Simulation summary

Calculations on MgSn2ZnO4 in Cmmm with DFT-r2SCAN (remark: doubtful: the cell and its end members may not have kept one structure) yield a Mg₃ZnO₄–Sn₃ZnO₄ mixing energy (Cmmm endmembers as reference) of 202.9 meV/atom.